Si, pair made of arsenic at a substitutional site and zinc at a substitutional site, charge -1, atom: Zn with 3 Si at 2.34 Å and 1 As at 2.46 Å, part of the defect / HSE06 ΔSCF on r2SCAN geometries (remark: such values missed their lab check, which had only other elements; one k-point can split like atoms by about 0.3 eV) / Zn 2p core-level binding energy shift relative to substitutional Zn on the Si site in charge state -2 0.56 eV
a-InGaZnO (In:Ga:Zn = 3:1:2), Zn atom (neighbours O at 1.95, 1.99, 2.00, 2.07 and 2.46 Å; nearest metal Ga at 2.94 Å; 2.47 Å from the defect) at interstitial H (charge +1; as a hydroxyl; nearest metals Zn at 2.5 Å, Ga at 2.5 Å, In at 2.6 Å, In at 2.8 Å and In at 2.9 Å) / r2SCAN ΔSCF (remark: not checked against measurements; a learned potential made the glass; without the cell's charged background, about 0.2 eV higher per unit of positive charge) / core-electron binding energy shift ΔCEBE of Zn 2p from the Zn mean in the defect-free film 0.36 eV
ZnO, phosphorus-for-oxygen substitution, charge -1, atom: Zn with 3 O at 2.00 Å and 1 P at 2.21 Å, 2.2 Å from the defect / PBEsol ΔSCF on r2SCAN geometries (remark: such values missed their lab check, which had only other elements) / Zn 2p core-level shift (CLS) referenced to the ideal bulk crystal -0.56 eV
amorphous In-Ga-Zn oxide (In:Ga:Zn = 2:1:1), Zn atom (neighbours O at 1.92, 1.96, 2.05 and 2.16 Å; nearest metal In at 3.02 Å), defect-free, quenched sample 2 / LAK ΔSCF on r2SCAN geometries (remark: not checked against measurements; a learned potential made the glass) / core-electron binding energy shift ΔCEBE of Zn 2p from the Zn mean in the defect-free film 0.09 eV
amorphous InGaZnO4 (cooled at 3 K/ps), nearest metal to an H on metal at interstitial H (charge -1) / HSE06 ΔSCF on r2SCAN geometries (remark: not checked against measurements; a learned potential made the glass; without the cell's charged background, about 0.2 eV higher per unit of positive charge; most sites include a lasting rearrangement of the glass; most sites probably have a lower form) / mean Zn 2p binding-energy shift of the 10 sites coordinated by 3 O and 1 H, referenced to the mean for Zn in the defect-free film -0.04 eV / mean Zn 2p binding-energy shift of the 5 sites coordinated by 4 O and 1 H, referenced to the mean for Zn in the defect-free film -0.14 eV
a-InGaZnO (In:Ga:Zn = 1:2:1), Zn atom (neighbours O at 1.94, 1.94 and 1.96 Å; H at 1.74 Å; nearest metal Zn at 3.14 Å; 1.74 Å from the defect) at an O vacancy holding one H (charge +1; as H on metal; the missing O was bonded to 1 In, 2 Ga and 1 Zn; nearest metals Zn at 1.9 Å, In at 2.0 Å, Ga at 2.4 Å, Ga at 2.9 Å and Ga at 3.2 Å) / HSE06 ΔSCF on r2SCAN geometries (remark: not checked against measurements; a learned potential made the glass; includes a lasting rearrangement of the glass; without the cell's charged background, about 0.2 eV higher per unit of positive charge) / core-electron binding energy shift ΔCEBE of Zn 2p from the Zn mean in the defect-free film -0.28 eV
amorphous In-Ga-Zn oxide (In:Ga:Zn = 5:1:3), Zn atom (neighbours O at 1.89, 1.94, 1.99 and 2.02 Å; nearest metal Ga at 3.05 Å; 3.98 Å from the defect) at an O vacancy (charge +2; the missing O was bonded to 3 In and 1 Zn; nearest metals Zn at 2.1 Å, In at 2.5 Å, In at 2.8 Å, In at 2.9 Å and Zn at 3.2 Å) / HSE06 ΔSCF on r2SCAN geometries (remark: not checked against measurements; a learned potential made the glass; includes a lasting rearrangement of the glass; without the cell's charged background, about 0.2 eV higher per unit of positive charge) / core-electron binding energy shift ΔCEBE of Zn 2p from the Zn mean in the defect-free film -0.10 eV
amorphous Ga-Zn oxide (Ga:Zn = 1:1), Zn atom (neighbours O at 1.88, 1.94, 1.99 and 2.17 Å; nearest metal Zn at 2.91 Å; 2.65 Å from the defect) at an O vacancy (charge +2; the missing O was bonded to 2 Ga and 1 Zn; nearest metals Zn at 2.7 Å, Ga at 2.7 Å, Ga at 3.1 Å, Zn at 3.7 Å and Ga at 3.8 Å) / LAK ΔSCF on r2SCAN geometries (remark: not checked against measurements; a learned potential made the glass; without the cell's charged background, about 0.2 eV higher per unit of positive charge) / core-electron binding energy shift ΔCEBE of Zn 2p from the Zn mean in the defect-free film 0.21 eV
a-InGaZnO (In:Ga:Zn = 1:3:6), Zn atom (neighbours O at 1.88, 1.89 and 1.92 Å; nearest metal Ga at 3.00 Å; 2.76 Å from the defect) at an O vacancy (charge +2; the missing O was bonded to 1 In and 3 Zn; nearest metals Zn at 2.2 Å, In at 2.4 Å, Zn at 2.8 Å, Ga at 3.0 Å and Zn at 3.0 Å) / LAK ΔSCF on r2SCAN geometries (remark: not checked against measurements; a learned potential made the glass; without the cell's charged background, about 0.2 eV higher per unit of positive charge) / core-electron binding energy shift ΔCEBE of Zn 2p from the Zn mean in the defect-free film 0.54 eV
a-GaZnO (Ga:Zn = 1:2), Zn atom (with a share of the trapped electrons; neighbours O at 1.99, 2.04 and 2.06 Å; nearest metal Ga at 2.57 Å; 1.63 Å from the defect) at an O vacancy (charge 0; the missing O was bonded to 1 Ga and 2 Zn; nearest metals Ga at 1.5 Å, Zn at 1.6 Å, Zn at 2.0 Å, Ga at 3.1 Å and Zn at 3.6 Å) / r2SCAN ΔSCF (remark: not checked against measurements; a learned potential made the glass) / core-electron binding energy shift ΔCEBE of Zn 2p from the Zn mean in the defect-free film 0.05 eV
a-InZnO (In:Zn = 1:1), Zn atom (neighbours O at 1.84, 1.87 and 1.91 Å; nearest metal Zn at 3.02 Å; 3.52 Å from the defect) at interstitial H (charge +1; as a hydroxyl; nearest metals Zn at 2.3 Å, Zn at 2.5 Å, In at 2.6 Å, Zn at 2.9 Å and In at 2.9 Å) / HSE06 ΔSCF on r2SCAN geometries (remark: not checked against measurements; a learned potential made the glass; without the cell's charged background, about 0.2 eV higher per unit of positive charge) / core-electron binding energy shift ΔCEBE of Zn 2p from the Zn mean in the defect-free film 0.56 eV
a-InGaZnO (In:Ga:Zn = 2:2:1), nearest metal to an H on metal at interstitial H (charge -1) / r2SCAN ΔSCF (remark: not checked against measurements; a learned potential made the glass; without the cell's charged background, about 0.2 eV higher per unit of positive charge; some sites include a lasting rearrangement of the glass; most sites probably have a lower form) / Zn 2p CLS (min. of 7 Zn sites, site BE minus average Zn BE in the defect-free film) -0.35 eV / shift in Zn 2p core-electron binding energy (ΔCEBE) from the Zn average of the film without defects, maximum of 7 zinc sites 0.72 eV